At the ωB97M-V/SMD//B3LYP-D4 with no outer waters level, [Ce(C4H5O6)(H2O)6]2+ (solvent: water) (square antiprismatic, doublet, ligand bound by 1 alcohol OH and 1 carboxyl O, protonated at alcohol O, carboxyl O and coordinated alcohol O; ligand, in any protonation state: L-tartrate) shows a q_IAO(Ce) of 1.52 e, a q(L-tart), IAO of -0.48 e, an average net charge per water ligand from IAO population analysis of 0.16 e, an IAO charge on the most positive H of 0.435 e and a spin population at the Ce center of 1.00.